The reaction ZnEt2 → ZnEt* + Et* (ZnEt2 = diethylzinc) on amorphous HfO2 with 6.7 OH per nm² (1.19 nm² cell) was studied in HSE06-D3(BJ)//r2SCAN+rVV10 (remark: not checked against measurements; one patch of a glass that a learned potential made), where its reaction energy (from the separated reactants to the adsorbed products, with the surface annealed) equals -0.79 eV.